Calculated properties

Mn2AgSnS4 (space group I-42m) by v2-sregTM -> density of states N(E) averaged over approximately E_F ± 0.2 eV 0.570 states/eV per atom, maximum spin magnetic moment on a single atom 3.903 μB